Simulation summary

- LaRuCo2 in C2/m: r²SCAN+rVV10 magnetic moment 0.8 μB/atom
- CoGeN2 in P63/mmc: DFT-r2SCAN density 6.549 g/cm³, mean distance to the nearest neighbour 1.890 Å, lattice constant a 2.864 Å, lattice constant c 11.39 Å, mean distance from the Ge site to its 2 nearest neighbours 1.882 Å
- Al2BP3 in Imm2, (001) in-plane biaxial strain of +2.25%: DFT (LDA) volume 17 Å³/atom
- Cu2CaSiSe4 in I-42m: DFT-r2SCAN electron effective mass 0.18 m_e
- Ga3AlN2P2 in Cm, +0.75% uniaxial strain along [010]: DFT-r2SCAN lattice constant a 12.83 Å, lattice constant b 3.530 Å, lattice constant c 6.063 Å, density 4.429 g/cm³, mean distance to the nearest neighbour 2.061 Å, shortest distance from Ga to its first shell of neighbours 1.970 Å
- Na2AlI3 in Immm: SCAN formation energy -1.1 eV/atom
- Rb2TeO2F4 in I4/m, -2.4% uniaxial strain along [001]: r²SCAN+D3(BJ) (remark: without LO-TO splitting) highest zone-center phonon 841 cm-1
- Cd2Ni3Si in R-3m, keeping the Mg2Ni3Si lattice: DFT-HSE06 lowest optical phonon at the zone centre (negative if imaginary) 121.9 cm⁻¹
- Rb2PdF3Cl in Amm2: DFT-r2SCAN (remark: doubtful) electron effective mass 2.11 m_e
- rhombohedral LiNbO3 in R3c, strained +3.6% in shear between [0001] and [1-100]: DFT-PBEsol lowest optical phonon at the zone centre (negative if imaginary) 147.7 cm⁻¹, mean electronic relative permittivity 5.416, long-wavelength refractive index (mean over directions) 2.327 [expt.: unstrained LiNbO3 (R3c): electronic permittivity 4.5 (single crystal, at 1060 nm, square of refractive index at 1.06 um), refractive index 2.3 (at 515 nm)]
- Mg2Cd3S4Se in Imm2: DFT-r2SCAN volume 25 Å³/atom
- Li12Bi3Sb in Pm-3m: MACE-MPA-0 (machine-learned potential) shear modulus (Hill average) 23.18 GPa, Young's modulus (Hill average) 54.66 GPa, highest zone-centre vibration of the computed cell 357.7 cm⁻¹, energy of mixing from Li3Sb and Li3Bi in the Fm-3m structure 2.042 meV/atom, Poisson's ratio (Hill average) 0.179